DFT results

We ran r2SCAN+rVV10 on a single Rh adatom on Si(111), with one F on each top Si atom (remark: it lies within the top layers, so is no ordinary adatom; may depend on the cell and k-mesh; an idealized termination) and found that its shortest distance to an Si atom at the most stable adsorption site is 2.34 angstrom, its elevation above the unadsorbed surface's outermost atom at the energetically lowest site is -1.78 angstrom and its adatom local spin magnetic moment, magnitude, by Hirshfeld analysis at the energetically most favorable site is 0.12 μ_B.